Calculated properties

r2SCAN meta-GGA run on Mn2TiS4 (Imma) finished: mean atoms-in-molecules (AIM) basin volume for Mn = 12.4 Å^3, mean atoms-in-molecules (AIM) basin volume for Ti = 9.1 Å^3, mean atoms-in-molecules (AIM) basin volume for S = 25.5 Å^3
r2SCAN meta-GGA run on VLiOF4 (P21/c) finished: mean atoms-in-molecules (AIM) basin volume for Li = 3.1 Å^3, mean atoms-in-molecules (AIM) basin volume for V = 6.3 Å^3, mean atoms-in-molecules (AIM) basin volume for O = 14.6 Å^3, mean atoms-in-molecules (AIM) basin volume for F = 13.6 Å^3
r2SCAN meta-GGA run on Ti3Y (P63/mmc) finished: mean atoms-in-molecules (AIM) basin volume for Y = 18.1 Å^3, mean atoms-in-molecules (AIM) basin volume for Ti = 21.9 Å^3
r²SCAN+U run on UNa2F6 (P-3) finished: mean atoms-in-molecules (AIM) basin volume for Na = 8.4 Å^3, mean atoms-in-molecules (AIM) basin volume for U = 15.0 Å^3, mean atoms-in-molecules (AIM) basin volume for F = 13.8 Å^3
r2SCAN meta-GGA run on PdLaCa2Sr (P4/mmm) finished: mean atoms-in-molecules (AIM) basin volume for Sr = 37.3 Å^3, mean atoms-in-molecules (AIM) basin volume for Ca = 21.4 Å^3, mean atoms-in-molecules (AIM) basin volume for La = 54.6 Å^3, mean atoms-in-molecules (AIM) basin volume for Pd = 59.5 Å^3
r²SCAN+rVV10 run on AlBiSe2 (R-3m) finished: mean atoms-in-molecules (AIM) basin volume for Bi = 33.7 Å^3, mean atoms-in-molecules (AIM) basin volume for Al = 5.2 Å^3, mean atoms-in-molecules (AIM) basin volume for Se = 30.1 Å^3
r2SCAN meta-GGA run on ZrRhIrIn (F-43m) finished: mean atoms-in-molecules (AIM) basin volume for Zr = 12.5 Å^3, mean atoms-in-molecules (AIM) basin volume for Rh = 18.6 Å^3, mean atoms-in-molecules (AIM) basin volume for Ir = 22.1 Å^3, mean atoms-in-molecules (AIM) basin volume for In = 15.2 Å^3
r2SCAN meta-GGA run on Ca3MgAu6Ge4 (Imm2) finished: mean atoms-in-molecules (AIM) basin volume for Ca = 13.7 Å^3, mean atoms-in-molecules (AIM) basin volume for Mg = 5.9 Å^3, mean atoms-in-molecules (AIM) basin volume for Au = 25.2 Å^3, mean atoms-in-molecules (AIM) basin volume for Ge = 20.4 Å^3
r²SCAN+U run on Ba8V7O22 (C2/m) finished: mean atoms-in-molecules (AIM) basin volume for Ba = 22.8 Å^3, mean atoms-in-molecules (AIM) basin volume for V = 7.7 Å^3, mean atoms-in-molecules (AIM) basin volume for O = 14.5 Å^3
r2SCAN meta-GGA run on Bi2TbO4Cl (P4/mmm) finished: mean atoms-in-molecules (AIM) basin volume for Tb = 13.3 Å^3, mean atoms-in-molecules (AIM) basin volume for Bi = 19.9 Å^3, mean atoms-in-molecules (AIM) basin volume for O = 13.2 Å^3, mean atoms-in-molecules (AIM) basin volume for Cl = 28.5 Å^3
r2SCAN meta-GGA run on Au6Pd5Sc (Immm) finished: mean atoms-in-molecules (AIM) basin volume for Sc = 9.8 Å^3, mean atoms-in-molecules (AIM) basin volume for Pd = 15.8 Å^3, mean atoms-in-molecules (AIM) basin volume for Au = 18.1 Å^3
r2SCAN meta-GGA run on YAuSn (P63mc) finished: mean atoms-in-molecules (AIM) basin volume for Y = 16.3 Å^3, mean atoms-in-molecules (AIM) basin volume for Au = 28.2 Å^3, mean atoms-in-molecules (AIM) basin volume for Sn = 26.2 Å^3
r2SCAN meta-GGA run on SnRhFeHf (F-43m) finished: mean atoms-in-molecules (AIM) basin volume for Hf = 13.2 Å^3, mean atoms-in-molecules (AIM) basin volume for Fe = 14.1 Å^3, mean atoms-in-molecules (AIM) basin volume for Rh = 19.3 Å^3, mean atoms-in-molecules (AIM) basin volume for Sn = 18.1 Å^3
r²SCAN+rVV10 run on Tl(NO3)3·3H2O (R-3) finished: mean atoms-in-molecules (AIM) basin volume for Tl = 14.3 Å^3, mean atoms-in-molecules (AIM) basin volume for N = 5.4 Å^3, mean atoms-in-molecules (AIM) basin volume for H = 1.7 Å^3, mean atoms-in-molecules (AIM) basin volume for O = 14.0 Å^3
r2SCAN meta-GGA run on CuNiBaP2 (I-4m2) finished: mean atoms-in-molecules (AIM) basin volume for Ba = 25.2 Å^3, mean atoms-in-molecules (AIM) basin volume for Ni = 12.8 Å^3, mean atoms-in-molecules (AIM) basin volume for Cu = 12.3 Å^3, mean atoms-in-molecules (AIM) basin volume for P = 21.9 Å^3
r2SCAN meta-GGA run on Rh2BaB2 (I4/mmm) finished: mean atoms-in-molecules (AIM) basin volume for Ba = 26.5 Å^3, mean atoms-in-molecules (AIM) basin volume for Rh = 17.8 Å^3, mean atoms-in-molecules (AIM) basin volume for B = 12.7 Å^3
r2SCAN meta-GGA run on Zn2Ag9Ba3 (Immm) finished: mean atoms-in-molecules (AIM) basin volume for Ba = 28.5 Å^3, mean atoms-in-molecules (AIM) basin volume for Ag = 24.5 Å^3, mean atoms-in-molecules (AIM) basin volume for Zn = 19.0 Å^3
r2SCAN meta-GGA run on Rh6MgAs4 (P-6m2) finished: mean atoms-in-molecules (AIM) basin volume for Mg = 6.3 Å^3, mean atoms-in-molecules (AIM) basin volume for Rh = 16.3 Å^3, mean atoms-in-molecules (AIM) basin volume for As = 15.6 Å^3
r2SCAN meta-GGA run on ZnPt5Y4 (C2/m) finished: mean atoms-in-molecules (AIM) basin volume for Y = 14.7 Å^3, mean atoms-in-molecules (AIM) basin volume for Pt = 26.3 Å^3, mean atoms-in-molecules (AIM) basin volume for Zn = 13.8 Å^3
r2SCAN meta-GGA run on Ga6Rh5Fe (Immm) finished: mean atoms-in-molecules (AIM) basin volume for Fe = 12.0 Å^3, mean atoms-in-molecules (AIM) basin volume for Rh = 16.3 Å^3, mean atoms-in-molecules (AIM) basin volume for Ga = 11.1 Å^3
r2SCAN meta-GGA run on Pb3NiLa5 (P63/mcm) finished: mean atoms-in-molecules (AIM) basin volume for La = 26.3 Å^3, mean atoms-in-molecules (AIM) basin volume for Ni = 24.8 Å^3, mean atoms-in-molecules (AIM) basin volume for Pb = 44.5 Å^3
r²SCAN+rVV10 run on LaSrTe2 (R-3m) finished: mean atoms-in-molecules (AIM) basin volume for Sr = 20.3 Å^3, mean atoms-in-molecules (AIM) basin volume for La = 25.1 Å^3, mean atoms-in-molecules (AIM) basin volume for Te = 47.3 Å^3
r2SCAN meta-GGA run on Zn4Mg4Ba3 (Immm) finished: mean atoms-in-molecules (AIM) basin volume for Ba = 30.7 Å^3, mean atoms-in-molecules (AIM) basin volume for Mg = 13.4 Å^3, mean atoms-in-molecules (AIM) basin volume for Zn = 41.5 Å^3
r²SCAN+U run on lithium chromium pyrophosphate (LiCrP2O7) (P21) finished: mean atoms-in-molecules (AIM) basin volume for Li = 3.5 Å^3, mean atoms-in-molecules (AIM) basin volume for Cr = 7.7 Å^3, mean atoms-in-molecules (AIM) basin volume for P = 2.8 Å^3, mean atoms-in-molecules (AIM) basin volume for O = 15.5 Å^3